r²SCAN gives La<sub>3</sub>Au<sub>5</sub>Zn<sub>6</sub> [Immm] a shortest Au–Zn bond length of 2.62 angstrom and a shortest La–Zn bond length of 3.14 angstrom. r²SCAN gives Zn<sub>13</sub>Al<sub>3</sub> [Amm2] a first-neighbor distance r(Zn–Zn) of 2.60 angstrom and a shortest Zn–Al bond length of 2.63 angstrom.